MgSnN2 in P3m1, at 12 GPa by DFT (PBEsol) → lowest zone-centre optic mode frequency (negative when imaginary) 117.2 cm^-1